Computed values

Crystal, Space group, System, Method, Remark, Result
Ta (elemental tantalum), P4_2/mnm, Be at an interstitial site (Be_i), PBEsol on r2SCAN geometries, not checked against measurements, solution energy of Be relative to bulk Be 1.48 eV
the gas-phase protolysis WBr5 + HCl → WBr4Cl + HBr, -, -, PBE0-D3(BJ)//ωB97X-D3(BJ), the same calculation in ωB97M-V missed its lab check on transition metals' reaction enthalpies; strong spin-orbit coupling is left out, enthalpy change from reactants to products at 298 K 1.7 kJ/mol
H migration toward the Si/Ti-terminated (210) face of TiSi from just beneath it, -, "axes b < c < a, 1.0 H atoms/nm², from its most stable site up to 2.15 Å deep to that on the surface, no tunneling", RPBE + harmonic transition-state theory on rescaled rev-vdW-DF2 geometries and vibrations, not checked against measurements, log10 of the rate coefficient in 1/s at 200 °C 8.9; log10 of the rate coefficient in 1/s at 300 °C 9.7; log10 of the rate coefficient in 1/s at 400 °C 10.2
the reaction Cu(acac)2* → Cu(CH3C(O)CHC(CH2)O)(acac)* + H* on Al-terminated θ-CuAl2(001) precovered with 1.6 CH3CH(CH2)CH3 per nm², -, "1.83 nm² cell, acac: acetylacetonate", r2SCAN+rVV10//rev-vdW-DF2, the same calculation in rev-vdW-DF2 missed its lab check on clean surfaces' barriers; the surface itself rearranges; counts from the reactant's rearranged layer, transition-state energy referenced to the vapour-phase reactant -3.90 eV
gaseous SnF(hmds), -, name: (bis(trimethylsilyl)amido)fluorotin, PBE0-D3(BJ)//ωB97X-D3(BJ), not checked against measurements, vertical ionization potential 8.53 eV; AIE 7.87 eV; EA_v 0.72 eV; EA_ad 1.08 eV; vertical detachment energy of the anion 1.45 eV
a-InGaZnO (In:Ga:Zn = 4:1:1), -, "O atom (bonded to 2 In and 1 Ga; 3.36 Å from the defect) at an O vacancy holding one H (charge -1; as H on metal; the missing O was bonded to 4 In; nearest metals In at 1.8 Å, In at 2.1 Å, In at 2.5 Å, In at 2.5 Å and Ga at 3.4 Å)", r2SCAN meta-GGA, "not checked against measurements; a learned potential made the glass; it may ionize in a larger cell; metals trap two of the electrons, and in HSE06 such forms are almost never as stable as charge +1; without the cell's charged background, about 0.2 eV higher per unit of positive charge; with the core hole its sign may differ", initial-state oxygen 1s core-electron binding energy minus its mean value in the film without defects 0.15 eV; change in the atom's initial-state O 1s binding energy on introducing the defect -0.08 eV
amorphous hydrogenated silicon-rich nitride (SiN:H) with 13 atomic percent hydrogen (simulation cell Si52N56H16), -, "reaction Si-Si + NH3 → Si-NH2 + H-Si of one molecule with one Si-Si bond, one bond, 2.43 Å, low-TS site, attacked Si: 3 N, 1 Si, leaving Si: 1 H, 2 N, 1 Si, at 106°, 110° and 117° to the bond", r2SCAN+rVV10, the glass is a bond-switching model; other bonds change too, ZPE(products) − ZPE(free reactant molecule) − ZPE(empty glass) 0.12 eV
a shorted capacitor of wurtzite AlN (0001) between Ru(0001) electrodes, -, "16 cation planes thick, hcp Ru strained to fit the film, abrupt single-domain model, planes counted from the interface that the polarization points away from", r2SCAN+rVV10, not checked against measurements, mean cation Bader charge q_Bader in cation plane 7 2.40 e; mean cation Bader charge q_Bader in cation plane 8 2.40 e; mean cation Bader charge q_Bader in cation plane 9 2.40 e; mean cation Bader charge q_Bader in cation plane 10 2.40 e; mean cation Bader charge q_Bader in cation plane 11 2.40 e; mean cation Bader charge q_Bader in cation plane 12 2.40 e
V_O near the interface of orthorhombic HfO2 with its (100) face on amorphous SiO2, -, "interface 1, depth 3.0 Å into a-SiO2, 2 silicon neighbors", TASK, one site in one model; a metastable level in HSE06; the same calculation in HSE06 missed its lab check, "Et − EV (+2/+1, o-HfO2) 1.77 eV; Et − EV (+1/0, o-HfO2) 1.85 eV"
vapor-phase conversion of Pt(CH3)2(CO) into PtH(CH3)2Br(CO) via HBr oxidative addition, -, -, ωB97M-V//ωB97X-D3(BJ), "this method missed its lab check on transition metals' reaction enthalpies; a species has a lower, rearranged form", "enthalpy change from reactants to products at 298 K -66.1 kJ/mol; ΔG_rxn (100 °C, 1 bar) -12.2 kJ/mol; ΔG_rxn (200 °C, 1 bar) 2.5 kJ/mol; ΔG_rxn (300 °C, 1 bar) 17.0 kJ/mol; ΔG_rxn (400 °C, 1 bar) 31.5 kJ/mol"
"fluorinated monoclinic HfO2(-111), with 18.3 F per nm²", -, "etch step HBr(g) → Br (on 1 Hf) + H (on 1 O), with the surface's Hf-F and Hf-F formed, and O-Hf and Hf-F parted (HBr splitting its H-Br bond, starting over Hf and O), 1.31 nm² cell", RPBE//r2SCAN+rVV10, "not checked against measurements; a higher saddle may lie on the way; the saddle covers only a later part of the step; the surface is metastable, as it has a lower form", "Ea from the adsorbed state 1.20 eV; ΔETS (relative to the separated reactants) 1.46 eV; maximum energy climb along the reaction path, from any state to a later one 1.53 eV"
CHOH* on hfac-precovered Ru(0001) (1.3 hfac/nm²), -, "1.59 nm² cell, hfac: hexafluoroacetylacetonate", optB88-vdW//rev-vdW-DF2, the same calculation in rev-vdW-DF2 missed its lab check on clean surfaces, "E_form (ref. CH4(g), H2O(g), H2(g)) 0.98 eV"
C2H5* → C2H4* + H* on the Al-terminated NiAl(100) surface, -, -, harmonic transition-state theory on r2SCAN+rVV10//rev-vdW-DF2, the same calculation in rev-vdW-DF2 missed its lab check on barriers, "200 °C forward rate constant, log10(k/s⁻¹) 2.6; 300 °C forward rate constant, log10(k/s⁻¹) 4.2; 400 °C forward rate constant, log10(k/s⁻¹) 5.3; log10 of the reverse reaction rate per site in s⁻¹ at unit coverages and 300 °C 0.2"
AuAl2 (gold dialuminide), Fm-3m, "Ti diffusion by exchange with a vacancy, Al-site substitutional–vacancy pair, vacancy also on the Al site", PBEsol on r2SCAN geometries, not checked against measurements, solute–vacancy binding energy (positive = attractive) 0.04 eV
bare W(110), -, "C atom (bonded to H and 2 C, and to 2 W of the surface; C-C 1.45 to 1.47 Å, C-surface W 2.37 to 2.52 Å) of intact adsorbed benzotriazole, coverage 0.88 per nm²", PBEsol ΔSCF on r2SCAN+rVV10 geometries, "its lab check passed, but had no case like this", "C 1s binding energy (referenced to the Fermi level, calibrated to one measured line) 285.04 eV"
magnesium zinc selenide MgZnSe2, P-4m2, "vanadium replacing Zn, atomically ordered alloy", DD-RSH-CAM, less sure for a partly filled d or f shell; this method missed its lab check, donor level (+/0) above Ev 1.61 eV; donor level (+/0) below Ec 2.15 eV
intermetallic Mo3Al, Pm-3n, "P at an interstitial site (P_i), lowest-energy site, P coordinated by 3 Mo and 2 Al, host Mo atoms pushed off their lattice sites, referenced to P2 gas", PBEsol on rescaled r2SCAN geometries, not checked against measurements, heat of solution without zero-point correction 3.05 eV; solution energy with zero-point vibrational energy (ZPVE) evaluated at the r2SCAN level 3.10 eV
"La/H co-substituted polar orthorhombic Hf0.5Zr0.5O2, La at 3.12% of the cation sublattice and H at 1.56% of the anion sublattice", -, "zero external stress, random alloy modelled by one Zr16Hf15LaO63H SQS", DFT-LDA, not checked against measurements, lattice parameter a 5.207 Å; unit-cell dimension along the b axis 5.015 Å; c-axis lattice constant 5.033 Å
post-reactive complex in the gas-phase abstraction reaction of YCl3 with SiCl3 to give YCl2 and SiCl4, -, calculated as a doublet, PW6B95-D3(BJ)//ωB97X-D3(BJ), not checked against measurements, H − H(separated reactants) at 298 K -73.5 kJ/mol
"O adsorbed on clean Ag(100), coverage 12.0 nm⁻²", -, "removal of one surface atom as Ag(g), in-plane supercell area: 1.33 nm2", RPBE//r2SCAN+rVV10, "not checked against measurements; a rebuilt layer, which a real surface needn't reach; an upper bound", "E_removal (easiest site found, any ligands from the surface) 1.62 eV"
the aqueous equilibrium [TeCl(OH)3(H2O)2] ⇌ [TeOCl(OH)2(H2O)]⁻ + H2O + H⁺, -, -, PBE0-D3(BJ)/SMD//B3LYP-D4 with no outer waters and a literature proton hydration energy, the same calculation in ωB97M-V/SMD missed its lab check; the method's mean absolute error on like measurements is 4.1 log units, acid dissociation exponent at 25 °C 6.5
diffusion of the pair of substitutional W and a vacancy on Si sites along the (113) twin boundary in C54 TiSi2, -, with a the shortest axis and c the longest, DFT (PBEsol), not checked against measurements, point-defect segregation energy from bulk TiSi2 (negative if exothermic) -2.78 eV
baddeleyite (zirconium oxide), -, "complex formed by Nb replacing Zr and an O vacancy (NbZr–VO), charge +2, spin 1/2, on the O site with 3 Zr at a mean 2.09 Å, about C1 symmetry, nucleus: Zr with 6 O at 2.04 to 2.24 Å, 3.57 Å from the atom with the most spin", DD-PBE0 on HSE06 geometries, not checked against measurements, e²qQ/h (⁹¹Zr) -49.2 MHz
CHCHNH* → CHCHN* + H* on the Ni/Si-terminated NiSi(010) surface (lattice parameters b < a < c), -, -, rev-vdW-DF2, not checked against measurements, reaction energy at infinite separation of the adsorbed species 0.20 eV